When a (11-20)-cut slab of hafnium telluride HfTe (about 7 Å thick, with S for the outermost Te) is calculated with DFT (PBEsol), the mean nearest-neighbour distance is 2.641 Å, the geometric thickness (center to center of the outermost atoms) is 4.999 Å and the minimum distance d_min from a substitution site to any atom in the rest of the slab is 2.531 Å.
When rock salt AgBr is calculated with DFT (PBEsol), the theoretical lowest direct bandgap is 2.577 eV. Measurements on AgBr (phase not stated) find a smallest direct gap of 4.44 eV (4.2 K, exciton peak plus binding energy, optical absorption).
We ran HSEsol on the ordered BaSe0.5Te0.5 (001) surface [Pmmn] (9.6 Å film) (remark: doubtful: it includes the strain energy of another functional's geometry) and found that its E_surf is 0.55 J/m^2.
We ran r2SCAN meta-GGA on the Ir-Pt-Ni-Al compound IrPtNi2Al4 [I4mm] and found that its density of states within about 0.2 eV of the Fermi energy is 0.435 states/eV per atom.
When SnTe3 [P4/nmm] is calculated with HSE06 hybrid DFT (remark: doubtful: it includes the strain energy of another functional's geometry), the formation energy is -0.05 eV per atom.
When a neutral O vacancy defect (site 2 of 9) in yttrium zirconium oxide YZr4O9 [P1] (28-atom cell) is calculated with r2SCAN meta-GGA, the density of states within about 0.4 eV of the Fermi energy is 0.134 states/eV per atom.
We ran DFT (PBEsol) on a neutral H vacancy defect in Cs3H2F [P-3m1] (24-atom cell) and found that its cell spin magnetic moment is 1 μ_B and its maximum atom-resolved spin moment is 0.023 μ_B.
We ran DFT (PBEsol) on the (10-10) face of W-Pt compound WPt3 [P6_3/mmc] (9.5 Å film) and found that its E_surf is 2.05 J/m^2.